a-Ga-Zn-O (cation ratio Ga:Zn = 5:1), Ga atom (neighbours O at 1.81, 1.82, 1.84 and 1.92 Å; nearest metal Ga at 2.95 Å; 2.69 Å from the defect) at an O vacancy holding two H (charge +1; as unbonded H and H on metal; the missing O was bonded to 3 Ga; nearest metals Ga at 1.7 Å, Ga at 2.1 Å, Ga at 2.5 Å, Ga at 3.0 Å and Ga at 3.4 Å) | HSE06 on r2SCAN geometries (remark: a learned potential made the glass; this method's Ga and In couplings were 30 to 70% too small in two measured radicals; the isotropic part lacks core polarization; this form is never the stable one in HSE06) | Fermi contact term of the ⁶⁹Ga nucleus: -32.6 MHz | smallest-magnitude principal value of the ⁶⁹Ga hyperfine tensor: -31.8 MHz | ⁶⁹Ga hyperfine principal value (intermediate in magnitude): -32.7 MHz | largest-magnitude principal component of the gallium-69 hyperfine interaction: -33.2 MHz
a-InGaZnO$_4$ model prepared by cooling at 3 K/ps, Ga atom (neighbours O at 1.87, 1.88 and 1.97 Å; nearest metal Zn at 3.06 Å; 1.84 Å from the defect) with the most spin in its sphere at an O vacancy (charge +1; the missing O was bonded to 1 In, 1 Ga and 2 Zn; nearest metals Ga at 1.8 Å, Zn at 1.9 Å, In at 2.5 Å, Zn at 2.8 Å and Ga at 3.6 Å) | HSE06 on r2SCAN geometries (remark: not checked against measurements; a learned potential made the glass; it may ionize in a larger cell; this method's Ga and In couplings were 30 to 70% too small in two measured radicals; the isotropic part lacks core polarization; this form is never the stable one in HSE06) | Fermi contact term of the ⁶⁹Ga nucleus: 2596 MHz | smallest-magnitude principal value of the ⁶⁹Ga hyperfine tensor: 2537 MHz | ⁶⁹Ga hyperfine principal value (intermediate in magnitude): 2539 MHz | largest-magnitude principal component of the gallium-69 hyperfine interaction: 2712 MHz
a-Ga$_2$O$_3$, Ga atom (neighbours O at 1.82, 1.83, 1.84 and 1.96 Å; nearest metal Ga at 2.79 Å; 2.94 Å from the defect) at interstitial H (charge 0; as unbonded H; nearest metals Ga at 2.4 Å, Ga at 2.7 Å, Ga at 2.8 Å, Ga at 2.9 Å and Ga at 3.0 Å) | LAK on r2SCAN geometries (remark: a learned potential made the glass; the isotropic part lacks core polarization; this form is never the stable one in HSE06) | Fermi contact term of the ⁶⁹Ga nucleus: -15.5 MHz | smallest-magnitude principal value of the ⁶⁹Ga hyperfine tensor: -15.1 MHz | ⁶⁹Ga hyperfine principal value (intermediate in magnitude): -15.4 MHz | largest-magnitude principal component of the gallium-69 hyperfine interaction: -16.1 MHz
amorphous 1:3:2 indium-gallium-zinc oxide, Ga atom (neighbours O at 1.80, 1.83 and 1.89 Å; nearest metal Ga at 3.17 Å; 1.89 Å from the defect) with the most spin in its sphere at an O vacancy (charge +1; the missing O was bonded to 2 Ga and 1 Zn; nearest metals Ga at 1.9 Å, Zn at 2.0 Å, Ga at 2.2 Å, Ga at 3.7 Å and Zn at 3.9 Å) | HSE06 on r2SCAN geometries (remark: not checked against measurements; a learned potential made the glass; this method's Ga and In couplings were 30 to 70% too small in two measured radicals; the isotropic part lacks core polarization; this form is never the stable one in HSE06) | Fermi contact term of the ⁶⁹Ga nucleus: 879 MHz | smallest-magnitude principal value of the ⁶⁹Ga hyperfine tensor: 827 MHz | ⁶⁹Ga hyperfine principal value (intermediate in magnitude): 828 MHz | largest-magnitude principal component of the gallium-69 hyperfine interaction: 983 MHz
amorphous Ga-Zn oxide (Ga:Zn = 2:1), Ga atom (neighbours O at 1.80, 1.82, 1.88 and 1.89 Å; nearest metal Ga at 2.98 Å; 4.26 Å from the defect) at an O vacancy (charge +1; the missing O was bonded to 3 Ga; nearest metals Ga at 1.6 Å, Ga at 1.9 Å, Ga at 2.2 Å, Zn at 3.4 Å and Ga at 3.5 Å) | HSE06 on r2SCAN geometries (remark: not checked against measurements; a learned potential made the glass; this method's Ga and In couplings were 30 to 70% too small in two measured radicals; the isotropic part lacks core polarization; this form is never the stable one in HSE06) | Fermi contact term of the ⁶⁹Ga nucleus: 19.2 MHz | smallest-magnitude principal value of the ⁶⁹Ga hyperfine tensor: 17.4 MHz | ⁶⁹Ga hyperfine principal value (intermediate in magnitude): 17.9 MHz | largest-magnitude principal component of the gallium-69 hyperfine interaction: 22.1 MHz
amorphous In-Ga-Zn oxide (In:Ga:Zn = 1:3:6), Ga atom (neighbours O at 1.82, 1.82, 1.86 and 1.90 Å; nearest metal Zn at 2.93 Å; 6.77 Å from the defect) at an O vacancy holding one H (charge 0; as H on metal; the missing O was bonded to 2 In, 1 Ga and 1 Zn; nearest metals In at 1.9 Å, Zn at 2.0 Å, Ga at 2.6 Å, In at 2.6 Å and Zn at 3.0 Å) | LAK on r2SCAN geometries (remark: not checked against measurements; a learned potential made the glass; the isotropic part lacks core polarization; this form is never the stable one in HSE06) | Fermi contact term of the ⁶⁹Ga nucleus: 36.8 MHz | smallest-magnitude principal value of the ⁶⁹Ga hyperfine tensor: 35.6 MHz | ⁶⁹Ga hyperfine principal value (intermediate in magnitude): 35.6 MHz | largest-magnitude principal component of the gallium-69 hyperfine interaction: 39.2 MHz